Computed values

Within DFT-r2SCAN, Nb4GaC3 (space group P63/mmc) is found to have a net moment of 0.00 μB per atom.
Within r²SCAN+rVV10, GaTiAsO6 (space group P321) is found to have a volume of 9.7 Å³ per atom.
Within r²SCAN+U, Cs$_2$Ga$_2$(O$_2$)(PO$_4$)$_2$ (space group P$\bar{1}$) is found to have a density of 3.77 g/cm³.
Within r²SCAN+rVV10, LaSbTe$_3$ (space group P2$_1$/m) is found to have a volume of 35.9 Å³ per atom.
Ba$_2$Y$_2$S$_5$ (space group P2$_1$/m) was studied in DFT-HSE06, where its net moment equals 0.00 μB per atom.
Mg$_2$PdF$_6$ (space group P$\bar{3}$1m) was studied in PBEsol with ACBN0's U's, where its mean U of the most electronegative anion's p shell by ACBN0 equals 11.60 eV.
Within DFT-r2SCAN, Ba$_3$Cu$_2$O$_5$ (space group P$\bar{1}$) is found to have a volume of 16.8 Å³ per atom.
MgSn$_5$N$_4$ (space group P$\bar{6}$m2) was studied in r²SCAN+rVV10, where its density equals 7.01 g/cm³, its energy above competing phases equals 71 meV/atom, its cohesive energy equals 4.00 eV/atom and its states at Fermi level equals 0.11 per eV per atom.
Sc$_2$Be$_3$C$_3$ (space group P6$_3$/mmc) was studied in DFT-HSE06, where its computed band gap equals 0.53 eV.
Within r²SCAN+rVV10, Fe2P-type barium dichloride(10$\bar{1}$0) is found to have an ionization potential of 7.17 eV.
Within a photovoltaic cell's simulation (drift-diffusion, with HSE06's gap and AMSET on r²SCAN's bands), Zn$_4$In$_2$AsPTe$_4$ (space group Pmm2) (light: sun, lifetime: 1, gap: HSE06, bands: semilocal) is found to have a cell efficiency in sunlight of 19.1 %, an open-circuit voltage in sunlight of 0.84 V, a short-circuit current per watt in sunlight of 286 mA/W and a fill factor in sunlight of 79 %.
Within r²SCAN+U, V$_2$B$_2$O$_5$ (space group Pna2$_1$) is found to have a bulk modulus of 171 GPa.
CoAlCrBSe6 (space group P-1) was studied in r²SCAN+rVV10, where its largest atomic moment equals 2.84 μB, its magnetisation equals 0.00 T and its lead of parallel spins over the best other order equals -9 meV per magnetic atom.
LaRuF$_7$ (space group P2$_1$/c) was studied in r²SCAN+rVV10, where its density equals 4.52 g/cm³, its energy above competing phases equals 8 meV/atom and its cohesive energy equals 5.00 eV/atom.
Zr$_2$Sb$_2$O$_7$ (space group Cc) was studied in DFT-r2SCAN, where its density equals 5.22 g/cm³, its energy above competing phases equals 74 meV/atom and its cohesive energy equals 5.91 eV/atom.
Within DFT-r2SCAN, NbMnAs (space group Pnma) is found to have an energy of formation of -0.53 eV per atom.
Within DFT-r2SCAN, Mn$_3$B$_4$(141) (space group Immm) is found to have a surface energy of 2.42 J/m².
Within DFT-r2SCAN, In$_6$ReO$_{12}$ (space group R$\bar{3}$) is found to have an energy of formation of -1.79 eV per atom.
Ba2La2Ti4H3O9 (space group P63/mmc) was studied in DFT-r2SCAN, where its energy of formation equals -2.71 eV per atom.
Ba2Ca2Sb2O (space group I4/mmm) was studied in SCAN, where its energy of formation equals -1.83 eV per atom.
Within DFT-r2SCAN, Nb$_2$V$_5$BeSiB$_4$ (space group P4/mcc) is found to have a shear modulus of 170 GPa and a Young's modulus of 412 GPa.
antimony dioxide (SbO$_2$) (space group P$\bar{6}$m2) was studied in DFT-r2SCAN, where its net moment equals 0.00 μB per atom.
Within DFT-r2SCAN, FeCuGe (space group Pbcm) is found to have a net moment of 0.00 μB per atom.
lithium chloride (LiCl) (space group P6$_3$mc) was studied in DFT-HSE06, where its computed least direct gap equals 7.35 eV. Measurements on LiCl (NaCl structure, Fm-3m) find a band gap of 9.4 eV.